BiAl₃Te₃ (110) in Cm, monoclinic
functional: r²SCAN+rVV10
γ_surf: 0.5 J m⁻²

zinc thiogallate (111) in Fd-3m, cubic
functional: GGA-PBEsol
γ_surf: 0.3 J m⁻²

ZrNbCo₄Sn₂ (112) in P4/mmm, tetragonal
functional: r²SCAN+rVV10
γ_surf: 2.2 J m⁻²

Ir₂WO₆ (120) in Pna2₁, orthorhombic
functional: r²SCAN
γ_surf: 1.8 J m⁻²

B2AsP in I-42d, (001) surface
functional: r²SCAN
γ_surf: 2.0 J m⁻²

arsenic telluride (10-13) in P6₃, hexagonal
functional: r²SCAN+D4
remark: may be polar
γ_surf: 0.3 J m⁻²

Ni₃AlSi₂ (10-10) in P6/mmm, hexagonal, no spin
functional: r²SCAN
γ_surf: 1.8 J m⁻²

Hf₄Os₃Au (111) in Im-3m, cubic
functional: r²SCAN
γ_surf: 2.3 J m⁻²

NaSrMgBiSe (111) in P4/nmm, tetragonal
functional: r²SCAN+rVV10
γ_surf: 0.6 J m⁻²

W4Al in I4/m, (120) surface
functional: r²SCAN
γ_surf: 3.4 J m⁻²

Mn₃IrAl (021) in P2₁2₁2₁, orthorhombic
functional: r²SCAN
γ_surf: 1.9 J m⁻²

Y₁₂Fe₂Ru₃Pb (101) in Immm, orthorhombic
functional: r²SCAN
γ_surf: 1.1 J m⁻²